Bi2CuO4 [P4/ncc] | r2SCAN | energy change ΔE on sulphurisation with H$_2$S -2.05 eV per H₂S